DFT results

Calculations on a substitutional iron impurity at the gallium site (Fe_Ga) in α-gallium oxide with r2SCAN yield a distance from the Fe atom to its nearest neighbour, O (charge +2) of 1.81 Å, a displacement of the Fe atom from the lattice site (charge +2) of 0.12 Å, a distance from the Fe atom to its nearest neighbour, O (charge 0) of 1.93 Å, a displacement of the Fe atom from the lattice site (charge 0) of 0.03 Å, a distance from the Fe atom to its nearest neighbour, O (charge -1) of 1.98 Å and a displacement of the Fe atom from the lattice site (charge -1) of 0.05 Å.

With r2SCAN, we obtain for the iron interstitial (Feᵢ) in anatase (titanium dioxide) (remark: this charge state isn't settled) a distance from the Fe atom to its nearest neighbour, O (charge +6) of 1.73 Å and a distance from the Fe atom to its nearest neighbour, O (charge +2) of 1.96 Å.

With DD-RSH-CAM, we obtain for a substitutional iron impurity at the barium site (Fe_Ba) in tetragonal barium titanate [P4mm, No. 99] (remark: the perfect host is probably unstable at 0 K; this charge state isn't settled) a distance from the Fe atom to its nearest neighbour, O (charge +2) of 1.81 Å, a displacement of the Fe atom from the lattice site (charge +2) of 1.34 Å, a distance from the Fe atom to its nearest neighbour, O (charge +1) of 1.93 Å, a displacement of the Fe atom from the lattice site (charge +1) of 1.19 Å, a distance from the Fe atom to its nearest neighbour, O (charge 0) of 2.04 Å and a displacement of the Fe atom from the lattice site (charge 0) of 1.16 Å.

With HSE06, we obtain for the iron interstitial (Feᵢ) in ordered Hf₀.₅Zr₀.₅O₂ [P-1, No. 2] (ordered alloy) a distance from the Fe atom to its nearest neighbour, O (charge +4) of 1.77 Å, a distance from the Fe atom to its nearest neighbour, O (charge +3) of 1.81 Å, a distance from the Fe atom to its nearest neighbour, O (charge +2) of 1.94 Å, a distance from the Fe atom to its nearest neighbour, O (charge +1) of 1.99 Å, a distance from the Fe atom to its nearest neighbour, O (charge 0) of 1.97 Å and a distance from the Fe atom to its nearest neighbour, O (charge -1) of 1.94 Å.